Simulation summary

DFT-HSE06 predicts that AgCuIn₂Te₄ (space group I-42m) has a volume per atom of 32.3 Å^3/atom. DFT-r2SCAN predicts that the neutral Ni vacancy in PtNi₄ (space group I4/m) (30-atom host supercell, Ni-rich regime) has an energy of formation of 1.32 eV. MACE-MPA-0 (machine-learned potential) gives a substitutional Sn impurity at the Ga site (site 1 of 2) in CaGa₄O₇ (space group C2/c) (1 out of 8) an energy of substitution of 1.73 eV. DFT (LDA) predicts that a substitutional Pb impurity at the Ga site (site 2 of 2) in ordered In₀.₅Ga₀.₅Se (space group Pmm2) (1 out of 8) (remark: doubtful: it includes the strain energy of another functional's geometry) has an energy of substitution of 1.35 eV.